Calculated properties

According to r2SCAN+rVV10, tetragonal Hf$_{0.5}$Zr$_{0.5}$O$_{2}$:Ti (P42/nmc, Ti at 12.5% of cations) (film constrained in plane to the (001) net of the polar phase, biaxially strained by 0%, own lowest-energy orientation, alloy modeled by one Hf$_{14}$Zr$_{14}$Ti$_{4}$O$_{64}$ SQS) (remark: the tetragonal cell is distorted, and is tetragonal only on average) has a Q$_{Bader}$(Ti), mean of 2.34 e, a Q$_{Bader}$(Hf), mean of 2.73 e, a Q$_{Bader}$(Zr), mean of 2.70 e and a Q$_{Bader}$(O), mean of -1.33 e.
According to rev-vdW-DF2, Ag substituting for one Si atom in the topmost atomic layer of Si-terminated C54 TiSi$_{2}$(111) (Ag relaxes to an off-site position, axes chosen so that a < b < c) (remark: the clean surface is partly reconstructed) has an Ag z-coordinate relative to the top atoms of the clean slab (positive towards vacuum) of 0.55 angstrom, an Ag displacement from the ideal lattice site of 1.09 angstrom, a nearest-neighbor Ag–Ti distance of 2.78 angstrom, a nearest-neighbor Ag–Si distance of 2.93 angstrom, a Bader charge on Ag of -0.28 e and a greatest distance moved by a host atom of 0.22 angstrom.